Computed values

We ran PBEsol on a (110) slab of CsCl-type ruthenium monosilicide (6.2 Å slab) and found that its electronic density of states near the Fermi level (within about 0.2 eV) is 0.525 states/eV per atom.